Crystal & System & Functional & Remark & ¹⁷O NMR quadrupolar coupling parameter C_Q [MHz] & EFG asymmetry parameter η \\
\hline
amorphous InGaZnO_x (In/Ga/Zn molar ratio 3/1/1) & O atom (bonded to 3 In and 1 Ga at 1.89 to 2.27 Å), defect-free, melt-quenched sample 5 & DFT (r2SCAN) & such values missed their lab check; a learned potential made the glass; the sign means little, as η is near 1 & -3.18 & 0.94 \\